Within r2SCAN meta-GGA, a Li substitutional (Li(Ge)) in Ge (net charge -3, off-centre Li in the optimised geometry, akin to an interstitial with an adjacent vacancy) (remark: rough, as its electronic state depends on the k-points) is found to have a distance from Li to Ge (the 11th nearest Ge among the neighbors of Li and of its starting site) of 5.67 Å and a distance from Li to Ge (the 12th to 13th nearest Ge among the neighbors of Li and of its starting site) of 5.74 Å.

Within GGA-PBEsol, interstitial Li in zinc-blende GeSi (F-43m) (ordered model, charge +1) is found to have a distance from Li to Ge (the 4 nearest Ge) of 2.49 Å, a stretching force constant between Li and Ge (the 4 nearest Ge) of 2.4 eV/Å², a distance from Li to Si (the 6 nearest Si) of 2.80 Å and a stretching force constant between Li and Si (the 6 nearest Si) of 0.8 eV/Å².